Simulation summary

a substitutional Mg atom in the top layer of Rh(111) was studied in RPBE on rescaled rev-vdW-DF2 geometries (remark: the same calculation in rev-vdW-DF2 missed its lab check on pure metals), where its substitution energy E_sub (Mg on the Rh site, elemental solid reference states) equals -1.24 eV and its segregation energy E_seg with respect to the same type of site at a depth of 4.3 Å (negative if this site is favoured) equals -0.65 eV.
The band of the antisymmetric C-H stretch of CH3 bonded to N (the higher in wavenumber of 2 such; one mode per cell) at the reacting site before the step O-H* + O-SiMe2(NMe2)* → (O)2SiMe2* + HNMe2 (earlier: SiMe2(NMe2)2 binds at O-H and loses NMe2 as HNMe2) on amorphous SiO₂ surface with 4.1 OH groups per nm² (1.5 nm² cell) was studied in rev-vdW-DF2 (remark: one small patch, and a learned potential made the glass), where its ⟨d⟩ of the stretching bonds equals 1.098 angstrom.
Within LAK on r²SCAN geometries, an O atom (bonded to 2 In and 2 Zn at 1.95 to 2.23 Å) in amorphous In-Zn oxide (In:Zn = 1:2) (defect-free, quenched sample 2) (remark: such values missed their lab check; a learned potential made the glass) is found to have a NQCC C_Q for ¹⁷O of 2.61 MHz.
the Zr adatom on Al-terminated D023 Al3Zr(112) (ideal cut, lowest-energy termination) was studied in r2SCAN meta-GGA (remark: this method missed its lab check on pure metals' adatoms; may include the magnetism of the slab's underside; uses lower magnetic states in which it wasn't relaxed), where its hopping barrier along [1̄10] equals 0.82 eV and its ΔEf + ΔEm for diffusive transport along [1̄10], stoichiometric crystal at 300 °C equals 2.52 eV.
Within scalar-relativistic PBE0, an isolated Mg⁰–Re⁰ atom pair (lowest electronic state found, classical scattering by the repulsive part of the potential, by centre-of-mass energy) (remark: not checked against measurements) is found to have a MTCS at 100 eV of 3.82 Å², a MTCS at 300 eV of 2.28 Å², a MTCS at 1000 eV of 1.16 Å² and a MTCS at 3000 eV of 0.585 Å².
A Ga atom (bonded to 4 O; 2.98 Å from the defect) at interstitial H (charge -1; as a hydroxyl; nearest metals Ga at 2.3 Å, Ga at 2.4 Å, In at 2.6 Å, Ga at 2.8 Å and Ga at 3.0 Å) in amorphous In-Ga oxide (In:Ga = 1:5) was studied in LAK on r²SCAN geometries (remark: such values missed their lab check; a learned potential made the glass; metals trap two of the electrons, and in HSE06 such forms are almost never as stable as charge +1), where its NQCC C_Q for Ga-71 equals 11.6 MHz.
The reaction AlCl3(g) → AlCl2* + Cl* (dissociative adsorption) at the two atoms of one dimer (bare Si and bare Si) on otherwise Cl-terminated Si(001)-(2×1) (2.36 nm² cell) was studied in transition-state theory on RPBE//r²SCAN+rVV10 (remark: r2SCAN+rVV10 missed its lab check on barriers), where its log10 of the rate constant (s⁻¹) for reaction from the adsorbed state at 400 °C equals 12.2, its log10 of the rate constant (s⁻¹) for reaction from the adsorbed state at 600 °C equals 12.3, its log10 of the rate constant (s⁻¹) for reaction from the adsorbed state at 800 °C equals 12.4 and its log10 of the rate constant (s⁻¹) for reaction from the adsorbed state at 1000 °C equals 12.4.
zinc-blende SiC (3C, F-43m) with 6.25% Te substitution on the C sublattice (3.0×10²¹ dopants/cm³) (periodic array of neutral dopants, at the undoped r2SCAN lattice, no spin-orbit coupling) was studied in TASK on r²SCAN geometries (remark: the same calculation in HSE06 missed its lab check; the mass is rough, as the band is strongly mixed), where its electron conductivity effective mass equals 0.429 m_e and its unscreened free-carrier plasma energy equals 4.41 eV.
Within r²SCAN+rVV10, Ti-doped polar orthorhombic Hf₀.₅Zr₀.₅O₂ (Pca2₁) with Ti on 6.25% of cation sites ((111) film at +3% biaxial strain, one quasi-random Hf15Zr15Ti2O64 cell, uniform polarization reversal through the tetragonal structure) is found to have a mean anion shift relative to the cation sublattice of 0.441 angstrom and a Z* of an anion averaged over its travel of -1.93 e.
Within transition-state theory on r²SCAN+rVV10, the reaction [C4H12NSi]* + Ru(tmm)(CO)3 → [C4H12NSi]Ru(tmm)(CO)2* + CO (Ru(tmm)(CO)3 = tricarbonyl(trimethylenemethane)ruthenium) at a full inhibitor layer of bis(dimethylamino)dimethylsilane (bound by SiMe2(NMe2)2 + H* → SiC4H12N* + C2H7N; 1.8 per nm²) on OH-terminated amorphous Al₂O₃ (7.2 OH nm⁻²) (1.11 nm² cell, gas at 10 Pa) (remark: not checked against measurements; an unconfirmed saddle; one patch of a glass that a learned potential made; the slab has a lower form; with estimated vibrations) is found to have an activation energy of the reaction from the adsorbed state, from the local Arrhenius slope at 250 °C of 2.01 eV, a log10 of the prefactor of the reaction from the adsorbed state in s⁻¹ at 250 °C of 12.0, a log10 of the rate constant from the adsorbed state in s⁻¹ at 250 °C of -7.4, a log10 of the back-reaction rate constant in s⁻¹ at 250 °C of 6.1 and a log10 of the fraction of impinging molecules that react at 250 °C of -20.8.
Within a mean-field microkinetic model on rev-vdW-DF2 (worse than guessing on published processes), the MoH2(EtCp)2/O₃ thermal ALD process for Mo on Mo(110) (doses: 10 Pa for 2 s then 100 Pa for 10 s, with 5 s purges) (remark: this model missed its lab check; the precursor already loosens a ligand as it lands; the model has no sink for the precursor's carbon, so any that stays limits growth; saturation is unsure, as dense layers rebuild the surface; self-limited growth, with solid MoO2 favoured) is found to have a net number of Mo atoms deposited per unit area per cycle at 400 °C of 1.4 atoms/nm².
The reaction [CH2O3S]H* + RuO4 → [CH2O3S]ORuO2(OH)* at a full inhibitor layer of methanesulfonic acid (bound by MeSO3H → CH3SO3* + ½ H2; 5.7 per nm²) on clean (0001) surface of ruthenium (1.57 nm² cell) was studied in optB88-vdW//r²SCAN+rVV10 (remark: not checked against measurements; the adsorbed precursor is ionized, so this holds only at about one per cell), where its barrier height measured from the adsorbed state equals 1.44 eV.
C on O's site in β-Ga2O3 (C2/m) (charge +3, spin 1/2, on the O site with 3 Ga at a mean 1.91 Å, about C1 symmetry, nucleus: Ga with 5 O at 1.90 to 2.01 Å, 3.41 Å from the atom with the most spin) was studied in DD-PBE0 on HSE06 geometries (remark: this charge is never the stable one; the isotropic part lacks core polarization), where its gallium-69 contact hyperfine constant equals 16.0 MHz and its b(⁶⁹Ga) (axial hf term, A∥ = a + 2b) equals 1.63 MHz.
the aqueous equilibrium [Cu(H2O)4]⁺ + C2H3N ⇌ [Cu(C2H3N)(H2O)3]⁺ + H2O (ligand, in any protonation state: acetonitrile) was studied in PBE0-D3(BJ)/SMD//B3LYP-D4 with no outer waters (remark: the same calculation in ωB97M-V/SMD missed its lab check; the method's mean absolute error on like measurements is 8.8 log units), where its common logarithm of the equilibrium binding constant at 25 °C equals 5.5.
Within transition-state theory on HSE06-D3(BJ)//r²SCAN+rVV10, the reaction O-H* + Ru(EtCp)2 → O-Ru(EtCp)* + EtCpH (Ru(EtCp)2 = bis(ethylcyclopentadienyl)ruthenium) at a full inhibitor layer of acetic acid (bound by AcOH + OH* → C2H3O2* + H2O; 6.7 per nm²), less one molecule per cell, on amorphous HfO2 with 6.7 OH per nm² (1.19 nm² cell, gas at 10 Pa) (remark: not checked against measurements; a surface atom is drawn up, over an unknown barrier; an unconfirmed saddle; one patch of a glass that a learned potential made; with estimated vibrations) is found to have an activation energy of the reaction from the adsorbed state, from the local Arrhenius slope at 250 °C of 2.86 eV, a log10 of the rate constant from the adsorbed state in s⁻¹ at 250 °C of -15.0 and a log10 of the fraction of impinging molecules that react at 250 °C of -27.6.
Within HSE06 hybrid DFT, F substituting for Se in free-standing monolayer 2H-MoSe₂ (remark: a charge is only barely stable; such values missed their lab check) is found to have an acceptor level (-/0) above Ev of 1.91 eV, an acceptor level (-/0) below Ec of 0.06 eV and a (0/-1) transition level referenced to vacuum of -3.81 eV.
Within r²SCAN+rVV10//rev-vdW-DF2, O₃* on Cu(111) (remark: the same calculation in rev-vdW-DF2 missed its lab check; some starts fell apart, so it may be short-lived) is found to have an adsorption energy E_ads (negative = bound) of -3.00 eV and a formation energy w.r.t. H₂O(g) + H₂(g) of 6.26 eV.
Within DFT (PBEsol), a single Ir adatom at an A step (with a square microfacet) of Ir(111) (remark: the same calculation in r2SCAN+rVV10 missed its lab check on metal adatoms) is found to have a step-foot adsorption energy, E_ads = E(slab+atom) − E(slab) − E(atom) of -7.881 eV.
Within RPBE on rescaled r²SCAN geometries, O migration by the interstitial mechanism in CuAl2 (I4/mcm) (remark: not checked against measurements) is found to have a diffusion barrier along [001] without ZPE correction of 1.05 eV and an activation energy for migration parallel to [001] including r2SCAN zero-point energy of 1.04 eV.
Within r2SCAN meta-GGA, an O atom (bonded to 1 Ga and 3 Zn at 1.95 to 2.09 Å) in non-crystalline In–Ga–Zn oxide with [In]:[Ga]:[Zn] = 1:3:6 (defect-free, quenched sample 4) (remark: such values missed their lab check; a learned potential made the glass) is found to have a NQCC C_Q for ¹⁷O of 4.59 MHz and an EFG asymmetry parameter η of 0.21.
An O atom (bonded to 4 In; 2.71 Å from the defect) at an O vacancy holding two H (charge 0; as two H on metals; the missing O was bonded to 4 In; nearest metals In at 1.8 Å, In at 2.4 Å, In at 2.5 Å, In at 3.1 Å and In at 3.7 Å) in amorphous-phase In₂O₃ was studied in HSE06 on r²SCAN geometries (remark: such values missed their lab check; a learned potential made the glass), where its NQCC C_Q for ¹⁷O equals 3.07 MHz.
A Ti atom (bonded to 1 C at 1.88 Å and 5 N at 2.10 to 2.44 Å; bonded to the added C; 0.3 Å outside the electrode's outer plane) at C on O's site (2.2 Å into the monoclinic HfO2(010) from the electrode's outer plane) in a stack of TiN(001)/m-HfO₂(010)/TiN(001) (+3.7 O/nm²) was studied in PBEsol ΔSCF on r²SCAN geometries (remark: atoms' shifts narrowly missed their lab check; one small model of the interface), where its Ti 2p3/2 BE (vs. EF, calibrated to one measured line) equals 455.60 eV, its Ti 2p CLS vs. the average BE in the defect-free electrode interior equals 0.17 eV, its Ti 2p core-level shift in the initial-state approximation, relative to the average for atoms inside the electrode in the absence of the defect equals -0.37 eV and its Ti 2p final-state shift vs. the mean peak position in the electrode interior in the absence of the defect equals 0.54 eV.
Within HSE06 hybrid DFT, silicon-site magnesium in 4H-carborundum (4H polytype, charge -1, spin 1/2, on the quasi-cubic site of Si, about Cs symmetry, nucleus: C with 4 Si at 1.88 to 1.90 Å, 2.88 Å from the atom with the most spin, mean of 2 alike) is found to have an isotropic HFCC for ¹³C of 12.0 MHz, a ¹³C anisotropic hyperfine parameter b (A∥ = a + 2b) of 7.04 MHz, a Voronoi spin population of the atom of 0.062 electrons, a l = 0 projected spin population in the atom's PAW sphere of 0.003 electrons and a PAW-sphere p spin population of the atom of 0.037 electrons.
Within LAK on r²SCAN geometries, an O atom (bonded to 3 Zn; 3.39 Å from the defect) at an O vacancy holding two H (charge 0; as two H on metals; the missing O was bonded to 2 Ga and 1 Zn; nearest metals Zn at 1.8 Å, Ga at 2.0 Å, Ga at 2.2 Å, In at 3.6 Å and Zn at 3.7 Å) in amorphous InGaZnO4 (cooled at 270 K/ps) (remark: such values missed their lab check; a learned potential made the glass; includes a lasting rearrangement of the glass) is found to have a NQCC C_Q for ¹⁷O of 5.40 MHz.